Simulation summary

| Compound | Space group | Case | Theory | Remark | Formation energy [eV] |
|---|---|---|---|---|---|
| Fe4 Sc1 V1 | F-43m | neutral interstitial C, 24-atom supercell, referenced to the pure elements | r²SCAN | doubtful | 0.71 |
| Cl6 In1 Sb1 | P312 | neutral Cl self-interstitial, 24-atom supercell, referenced to the pure elements | rVV10 | - | 1.04 |
| In2GaP2As | I-4m2 | neutral In vacancy, 30-atom cell, from the pure elements | HSE06 | doubtful: it includes the strain energy of another functional's geometry | 4.24 |
| La2 Mg1 Pt3 Sn4 | P-4m2 | neutral Pt monovacancy (4-fold site), 30-atom supercell, referenced to the pure elements | r2SCAN+SOC | doubtful: it includes the strain energy of another functional's geometry | 2.15 |